Computed values

titanium vanadium oxide TiV2O4 (Fd-3m)
functional: r2SCAN+U
density: 4.59 g/cm³
energy above competing phases: -3 meV/atom

GaAlSb2 (R3m)
functional: HSEsol
calculated least direct gap: 1.04 eV
calculated band gap with spin-orbit coupling: 0.81 eV
density: 4.97 g/cm³
energy above competing phases: 3 meV/atom

copper iron oxide CuFeO3 (P2_12_12_1)
functional: r2SCAN+U+rVV10
shear modulus: 69 GPa
Young's modulus: 176 GPa

TaOs3 (P63/mmc), (10-13) surface
functional: r2SCAN
work function: 4.6 eV

chromium manganese antimonide CrMnSb2 (P-3m1)
functional: r2SCAN
bulk modulus: 66 GPa

BeAl2SiN4 (Pmn2_1), (1 0 0) surface plane
functional: r2SCAN
surface energy: 2.5 J/m²

thorium nickel hydride ThNi2H6 (P6/mmm)
functional: r2SCAN
density: 8.22 g/cm³
energy above competing phases: -71 meV/atom
cohesive energy: 3.65 eV/atom
states at Fermi level: 0.26 per eV per atom

intermetallic WNi2 (Immm)
functional: r2SCAN
volume: 12 Å³ per atom